We ran r2SCAN on Ag at the Σ5 (210)[001] symmetric tilt grain boundary in bcc Mo (one solute atom per 0.89 nm²) (remark: only its sign was checked against measurements) and found that its change in Griffith work of interfacial separation per solute atom (Rice-Wang, negative if embrittling), solute at the energetically preferred site on either fracture surface is -1.51 eV and its areal change in separation energy caused by the solute, for the most favorable site on either fracture surface is -0.27 J/m2.
When the Ru(0001)/β-Si₃N₄(0001) CSL heterointerface containing Si (interfacial solute density of one atom per 1.58 nm², 25:3 surface cells in coincidence at 30°, Si₃N₄ side strained by 2.6% and 2.6%) is calculated with PBEsol (remark: the same calculation in r2SCAN missed its lab check; an idealized interface, with no sites tried inside the Si3N4; includes a transfer of charge that parted faces wouldn't have), the Rice-Wang strengthening energy per solute atom (positive = strengthening, negative = embrittling), solute remaining on the Si₃N₄ surface is 1.67 eV.